{"formula": "melt-quenched amorphous InGaZnO4 (quench rate 270 K/ps)", "case": "O atom (bonded to 1 In and 3 Zn; 2.89 Å from the defect) at an O vacancy (charge 0; the missing O was bonded to 2 In and 2 Zn; nearest metals In at 1.4 Å, Zn at 2.0 Å, Zn at 2.0 Å, Zn at 3.3 Å and Ga at 3.3 Å)", "xc": "LAK on r²SCAN geometries", "remark": "such values missed their lab check; a learned potential made the glass; the structure isn't a minimum in HSE06; includes a lasting rearrangement of the glass", "¹⁷O NMR quadrupolar coupling parameter C_Q [MHz]": -3.71}
{"formula": "the reaction Mo(NH)F2* + H* → Mo(NH)F* + HF* on Mo/N-terminated β-Mo2N(001)", "xc": "optB88-vdW//rev-vdW-DF2", "remark": "the same calculation in rev-vdW-DF2 missed its lab check", "Ea relative to separately adsorbed reactants [eV]": 1.54}
{"formula": "bare Rh(111)", "case": "O atom (bonded to C and Al, and to Rh of the surface) of intact adsorbed AlMe2(OiPr), coverage 1.01 per nm²", "xc": "r²SCAN on r²SCAN+rVV10 geometries", "remark": "partly dissociated, with a bond stretched by over 18%; at best metastable, as a reacted form is lower", "Bader atomic charge q(O) in the electronic ground state [e]": -1.30, "Bader atomic charge q(O) in the core-hole final state, hole charge counted [e]": -0.80, "gain in QTAIM electron population of the adsorbate due to the core hole (exaggerates the charge transfer)": 0.50}
{"formula": "hydrogenated a-SiC containing 42 atom % H (Si40C44H60 supercell)", "case": "reaction Si-Si + H2 → Si-H + H-Si of one molecule with one Si-Si bond, at one 2.29 Å bond picked for a low transition state, with the attacked Si bonded to 2 C and 2 Si, and the leaving Si to 1 H, 2 C and 1 Si at angles of 94°, 107° and 116° to the bond", "xc": "transition-state theory on r²SCAN+rVV10", "remark": "not checked against measurements; the glass is a bond-switching model; other bonds change too; no tunnelling or back reaction", "log₁₀(k0/s⁻¹) at 25 °C, with the zero-point term absorbed into the prefactor k0": 12.7, "log10 rate coefficient (s⁻¹, molecule already at the bond, 400 °C)": 1.5, "base-10 logarithm of the per-bond reaction rate in s⁻¹ under equilibrium with the gas phase (p = 1 bar, T = 400 °C)": -5.2, "log₁₀(k0/s⁻¹) at 400 °C, with the zero-point term absorbed into the prefactor k0": 12.2, "log10 rate coefficient (s⁻¹, molecule already at the bond, 900 °C)": 5.8, "base-10 logarithm of the per-bond reaction rate in s⁻¹ under equilibrium with the gas phase (p = 1 bar, T = 900 °C)": -0.2}
{"formula": "the reaction MoCl* → Mo* + Cl* on Mo(321) precovered with 16.2 Si per nm²", "case": "1.11 nm² cell", "xc": "harmonic transition-state theory on optB88-vdW//rev-vdW-DF2", "remark": "the same calculation in rev-vdW-DF2 missed its lab check on clean surfaces' barriers; the surface itself rearranges", "log10 of the forward rate constant in s⁻¹ at 200 °C": 6.3, "log10 of the forward rate constant in s⁻¹ at 300 °C": 7.3, "log10 of the forward rate constant in s⁻¹ at 400 °C": 8.1}
{"formula": "gaseous Hf(NEt2)2⁻", "case": "doublet, anion of: bis(diethylamido)hafnium", "xc": "ωB97X-D3(BJ)", "remark": "more diffuse functions might bind the anion more", "ZPE correction [eV]": 7.519}
{"formula": "the (20-21)[1-210] symmetric tilt grain boundary in hcp Os", "xc": "RPBE", "remark": "the same calculation in r2SCAN missed its lab check", "grain boundary energy per unit area [J m⁻²]": 1.173}
{"formula": "gaseous acac⁺", "case": "singlet, rearranged, cation of: the neutral radical of the acetylacetonato ligand", "xc": "ωB97X-D3(BJ)", "ZPE correction [eV]": 3.007}